Simulation summary

- Mo3WSi8 (space group #71), (010) surface plane, 11.8 Å thick film: rSCAN workfunction 4.6 eV
- InGa3Al2P2As4 (space group #1), neutral P-on-As antisite defect (site 4 of 8), simulation box of 24 atoms: DFT-PBEsol calculated width of the largest electronic gap close to EF 0.995 eV, calculated energy gap between occupied and unoccupied states 0.995 eV